Calculated properties

Fr2ZrO3 in Cmce, (010) surface; DFT (PBEsol); surface energy 0.13 J/m²